Computed values

DFT (PBEsol) predicts that the neutral V_Si defect (site 2 of 5) in CSi7 in #38 (32-atom cell, C-rich) has an E_f of 1.33 eV.

DFT-LDA predicts that a (010) film of TiSi (about 10 Å thick, with Zr for the outermost Ti) has a ⟨d_NN⟩ of 2.612 Å, a vertical distance between the top and bottom atoms of 8.822 Å and a nearest-neighbor distance between a substituted site and the rest of the film of 2.628 Å.

r2SCAN meta-GGA gives the Ga_Si defect in Mo5B2Si in #69 (1 in 4) (remark: doubtful: it includes the strain energy of another functional's geometry) a substitution energy E_sub of 0.89 eV.

DFT (PBEsol) predicts that LaSc2RuO6 in R3 has a largest local magnetic moment (spin contribution) of 0.591 Bohr magnetons.

DFT (PBEsol) predicts that CdBiGaS4 in #5 has an a of 7.781 Å, a b-axis lattice constant of 11.70 Å, a lattice parameter c of 5.502 Å, a calculated density of 4.870 g/cm3, a ⟨d_NN⟩ of 2.399 Å and a mean Bi–neighbor distance (4 nearest neighbors) of 2.706 Å.

DFT (PBEsol) gives Cu2SnBi in P-6m2 a B_0 of 87 GPa.

WC predicts that P substituting for Si (site 3 of 3) in GeSi3 in P-6m2 (16.7% P) (remark: doubtful) has a net μ_spin per cell of 0.001 Bohr magnetons and a largest local magnetic moment (spin contribution) of 0.000 Bohr magnetons.

DFT (PBEsol) gives the (001) surface of rock-salt SnSe in Fm-3m (14.9 Å film) a γ_surf of 0.26 J/m^2.

DFT (PBE) gives the (001) surface plane of AuCuIn in #63 (6.8 Å film) a density of electronic states g(E) within roughly 0.2 eV on either side of the Fermi level of 0.461 states/eV per atom.

r2SCAN meta-GGA gives LiCuGa2Se4 in I-4 an a of 5.702 Å and a lattice parameter c of 11.04 Å.

LDA (VWN) predicts that CoRuCu2Al8 in #139 (remark: doubtful: it includes the strain energy of another functional's geometry) has an enthalpy of mixing ΔH_mix from the P4/mmm end members RuCuAl4 and CoCuAl4 of 5.384 meV per atom.

DFT (PBEsol) gives Ti2MoSi6 in C222 a volume of 13.6 Å3/atom.